Calculated properties

L12-ordered Fe₃Pt, under uniaxial strain of +4.5% in the [110] direction by optB88-vdW => mean Fermi velocity 3.091 10⁵ m/s, spin polarisation near the Fermi level -58.52 %, largest spin moment on one atom 2.757 μB [measured: unstrained Fe3Pt (Cu3Au type, Pm-3m): ordered moment 2.7 μB (for Fe, 4.2 K, atomically ordered)]
Nb₄TeS₇ (P3m1, trigonal), +1.12% shear deformation between [11-20] and [0001] by r2SCAN+D3(BJ) => density of states within about 0.4 eV of the Fermi level 0.520 states/eV per atom, energy relative to the unstrained cell 0.112 meV/atom, shear stress 0.166 GPa
Ga₅InP₄Sb₂ (Pmm2, orthorhombic) by r2SCAN+D3(BJ) (remark: doubtful: it includes the strain energy of another functional's geometry) => formation energy -0.35 eV/atom
Ni₈Mg (I4/mmm, tetragonal) by MACE-MPA-0 (machine-learned potential) => elastic constant C44 111.4 GPa, Poisson's ratio (Hill average) 0.299, longitudinal speed of sound in a polycrystal 5.706 km/s, transverse speed of sound in a polycrystal 3.055 km/s, elastic Debye temperature 451.0 K
MgGdPd₄In₂ (R-3m, rhombohedral) by LDA (VWN) => density of states within about 0.2 eV of the Fermi level 0.390 states/eV per atom, spin polarisation near the Fermi level -2.62 %, largest spin moment on one atom 6.941 μB
Li₃Ge (Fm-3m, cubic) by DFT-LDA => density of states within about 0.2 eV of the Fermi level 0.312 states/eV per atom, mean Fermi velocity 7.865 10⁵ m/s
Gd2MoO6 (I-42m), at 16 GPa by PET-OMat-S (machine-learned potential) => volume 13.5 Å³/atom
C₁₀H₆Cl₂N₂S₂ (P-1, triclinic), pressure: 3 GPa by SCAN+rVV10 => calculated band gap 2.30 eV
La₄Cd₄SiGe₃ (C2, monoclinic) by GGA-PBEsol => density 6.982 g/cm³, mean distance to the nearest neighbour 2.752 Å, lattice constant a 6.207 Å, lattice constant b 15.46 Å, lattice constant c 6.204 Å, β of the conventional cell 90.16 °
K2In2S3Te (C2), +2% biaxial strain in the (010) plane by HSE => lattice constant a 12.09 Å, lattice constant b 7.116 Å, lattice constant c 7.579 Å, density 3.312 g/cm³, mean distance to the nearest neighbour 2.678 Å, shortest distance from Te to its first shell of neighbours 2.815 Å
Zr₄N₂O₅ (I4cm, tetragonal) by r²SCAN => lattice constant a 10.21 Å, lattice constant c 10.09 Å, density 5.973 g/cm³, mean distance to the nearest neighbour 2.159 Å, shortest distance from O to its first shell of neighbours 2.142 Å, longest distance from O to its first shell of neighbours 2.295 Å
Cd₃Zn₂Se₃Te₂ (Cm, monoclinic), under uniaxial strain of -2.25% in the [100] direction by evGW0@r2SCAN => calculated band gap 1.63 eV